r²SCAN+rVV10 gives C20H14I2N4O2 [P-1, triclinic] an I NQCC (absolute value) of 2243 MHz and a highest-frequency I NQR line of 673 MHz.

DFT-r2SCAN gives Ac2ONF [P3m1] a N NQCC (absolute value) of 0.229 MHz, a highest-frequency N NQR line of 0.171 MHz, a fluorine electric field gradient (V_zz) of -0.56 ×10²¹ V/m² and an EFG asymmetry (F) of 0.00.

DFT-r2SCAN predicts that NaSb(PO4)2 [C2/m, monoclinic] has a Sb NQCC (absolute value) of 49.5 MHz, a highest-frequency Sb NQR line of 14.8 MHz, a phosphorus electric field gradient (V_zz) of -5.82 ×10²¹ V/m² and an EFG asymmetry (P) of 0.16.

DFT-r2SCAN gives SrMg4Sn3 [P4/mmm, tetragonal] a Mg NQCC (absolute value) of 0.878 MHz and a highest-frequency Mg NQR line of 0.263 MHz.

r²SCAN+rVV10 predicts that Cu2BeSiTe4 [I-42m] has a Be NQCC (absolute value) of 0.062 MHz, a highest-frequency Be NQR line of 0.031 MHz, a silicon electric field gradient (V_zz) of 0.50 ×10²¹ V/m², an EFG asymmetry (Si) of 0.00, a tellurium electric field gradient (V_zz) of 43.5 ×10²¹ V/m² and an EFG asymmetry (Te) of 0.44.

DFT-r2SCAN predicts that Sr2Rh4PtB4 [Fmmm, orthorhombic] has a B NQCC (absolute value) of 0.596 MHz and a highest-frequency B NQR line of 0.313 MHz.

r²SCAN+rVV10 gives C14H10N2NiO4S4 [P-1, triclinic] a Ni NQCC (absolute value) of 49.8 MHz and a highest-frequency Ni NQR line of 24.9 MHz.

r²SCAN+rVV10 predicts that PdBi4 [P4/nbm, tetragonal] has a Bi NQCC (absolute value) of 124 MHz and a highest-frequency Bi NQR line of 20.2 MHz.

r²SCAN+U gives HfV2F8 [C2/m, monoclinic] a V NQCC (absolute value) of 2.58 MHz and a highest-frequency V NQR line of 0.546 MHz.

DFT-r2SCAN predicts that Ti2Fe2IrPdAl2 [P-4m2, tetragonal] has a Pd NQCC (absolute value) of 14.3 MHz, a highest-frequency Pd NQR line of 4.09 MHz, an aluminum electric field gradient (V_zz) of 0.36 ×10²¹ V/m², an EFG asymmetry (Al) of 0.76, an Al NQCC (absolute value) of 1.29 MHz and a highest-frequency Al NQR line of 0.355 MHz.

DFT-r2SCAN predicts that Sr2Pd6Ge [P-3m1, trigonal] has a Pd NQCC (absolute value) of 140 MHz, a highest-frequency Pd NQR line of 41.7 MHz, a germanium electric field gradient (V_zz) of -7.56 ×10²¹ V/m², an EFG asymmetry (Ge) of 0.00, a Ge NQCC (absolute value) of 35.8 MHz and a highest-frequency Ge NQR line of 5.97 MHz.

DFT-r2SCAN predicts that CaMnRh [P4/nmm, tetragonal] has a Mn NQCC (absolute value) of 3.94 MHz, a highest-frequency Mn NQR line of 1.10 MHz, a rhodium electric field gradient (V_zz) of 0.51 ×10²¹ V/m² and an EFG asymmetry (Rh) of 0.69.

DFT-r2SCAN predicts that β-dimolybdenum nitride has a N NQCC (absolute value) of 0.490 MHz and a highest-frequency N NQR line of 0.367 MHz.

DFT-r2SCAN predicts that Ca2RuZnN [P4/mmm] has a Ru NQCC (absolute value) of 222 MHz, a highest-frequency Ru NQR line of 66.5 MHz, a zinc electric field gradient (V_zz) of -3.01 ×10²¹ V/m², an EFG asymmetry (Zn) of 0.00, a Zn NQCC (absolute value) of 8.87 MHz and a highest-frequency Zn NQR line of 2.66 MHz.

DFT-r2SCAN gives MnIrPd6 [Fm-3m, cubic] a Pd NQCC (absolute value) of 40.9 MHz and a highest-frequency Pd NQR line of 11.7 MHz.

r²SCAN+rVV10 predicts that Rb2LiSrCl5 [Cmc21, orthorhombic] has a Sr NQCC (absolute value) of 27.7 MHz and a highest-frequency Sr NQR line of 4.43 MHz.

DFT-r2SCAN predicts that NaLa3SiS7 [P63, hexagonal] has a La NQCC (absolute value) of 39.1 MHz, a highest-frequency La NQR line of 7.49 MHz, a silicon electric field gradient (V_zz) of -0.99 ×10²¹ V/m² and an EFG asymmetry (Si) of 0.00.

DFT-r2SCAN gives Zr2InSb2 [P4/mbm, tetragonal] an In NQCC (absolute value) of 615 MHz, a highest-frequency In NQR line of 102 MHz, an antimony electric field gradient (V_zz) of 9.94 ×10²¹ V/m², an EFG asymmetry (Sb) of 0.13, a Sb NQCC (absolute value) of 130 MHz and a highest-frequency Sb NQR line of 39.0 MHz.

r²SCAN+U predicts that NiCo2AsO6 [R3, rhombohedral] has an As NQCC (absolute value) of 10.6 MHz and a highest-frequency As NQR line of 5.32 MHz.

DFT-r2SCAN predicts that Na3Cr2TiSe6 [C2/m] has a Ti NQCC (absolute value) of 41.4 MHz and a highest-frequency Ti NQR line of 8.88 MHz.

DFT-r2SCAN gives La5Cu4P4O4Cl2 [I4/mmm, tetragonal] an O NQCC (absolute value) of 0.403 MHz, a highest-frequency O NQR line of 0.117 MHz, a chlorine electric field gradient (V_zz) of -0.84 ×10²¹ V/m², an EFG asymmetry (Cl) of 0.00, a Cl NQCC (absolute value) of 1.66 MHz and a highest-frequency Cl NQR line of 0.828 MHz.

DFT-r2SCAN predicts that LaPd2Al10 [Fmmm, orthorhombic] has a Pd NQCC (absolute value) of 114 MHz and a highest-frequency Pd NQR line of 34.3 MHz.

DFT-r2SCAN predicts that Ca2HfO4 [Pbca, orthorhombic] has a Hf NQCC (absolute value) of 1107 MHz and a highest-frequency Hf NQR line of 233 MHz.

r²SCAN+rVV10 gives Cr2Se2IBr [Pmm2, orthorhombic] a Br NQCC (absolute value) of 156 MHz and a highest-frequency Br NQR line of 79.0 MHz.

DFT-r2SCAN predicts that KLi2BO3 [Pnma, orthorhombic] has a Li NQCC (absolute value) of 0.223 MHz, a highest-frequency Li NQR line of 0.127 MHz, a boron electric field gradient (V_zz) of 2.63 ×10²¹ V/m², an EFG asymmetry (B) of 0.14, a B NQCC (absolute value) of 2.58 MHz and a highest-frequency B NQR line of 1.30 MHz.

DFT-r2SCAN gives HfZr2Al [P4/mmm, tetragonal] a Zr NQCC (absolute value) of 5.56 MHz, a highest-frequency Zr NQR line of 1.67 MHz, an aluminum electric field gradient (V_zz) of -1.98 ×10²¹ V/m², an EFG asymmetry (Al) of 0.00, an Al NQCC (absolute value) of 7.03 MHz and a highest-frequency Al NQR line of 2.11 MHz.

DFT-r2SCAN predicts that ZnScGaO4 [R3m, rhombohedral] has a Sc NQCC (absolute value) of 23.2 MHz, a highest-frequency Sc NQR line of 4.97 MHz, a gallium electric field gradient (V_zz) of -3.76 ×10²¹ V/m², an EFG asymmetry (Ga) of 0.00, a Ga NQCC (absolute value) of 15.6 MHz and a highest-frequency Ga NQR line of 7.78 MHz.

DFT-r2SCAN predicts that Y2Rh3Al [R-3m, rhombohedral] has an Al NQCC (absolute value) of 9.75 MHz and a highest-frequency Al NQR line of 2.92 MHz.

r²SCAN+U predicts that CoTiTeO6 [P-31c, trigonal] has an O NQCC (absolute value) of 6.00 MHz and a highest-frequency O NQR line of 1.68 MHz.

DFT-r2SCAN predicts that MgPtZn2 [Pmmn, orthorhombic] has a Zn NQCC (absolute value) of 7.25 MHz and a highest-frequency Zn NQR line of 2.03 MHz.

DFT-r2SCAN gives CaY2AlN [P4/mmm, tetragonal] a N NQCC (absolute value) of 0.136 MHz and a highest-frequency N NQR line of 0.102 MHz.

r²SCAN+rVV10 predicts that MnMoSe4 [Cm, monoclinic] has a Mo NQCC (absolute value) of 3.76 MHz and a highest-frequency Mo NQR line of 1.01 MHz.